hexagonal Laves phase TaFe2
functional: PBE0
Ta spin moment: 0.53 μB
Fe spin moment: 3.04 μB